DFT results

| crystal | symmetry | system | functional | net spin moment [μB per atom] |
|---|---|---|---|---|
| Cr1 N2 Ti1 | P4/mmm, tetragonal | - | TPSS | 0.62 |
| Co4 Ti1 W1 | F-43m, cubic | - | DFT-PBEsol | 0.15 |
| CoO2 | - | sheet | r2SCAN+D3(BJ) | 0.33 |
| ferrous bromide (FeBr2) | - | nanosheet, two layers, turned 180°, Br over Br | DFT (LDA) | 1.33 |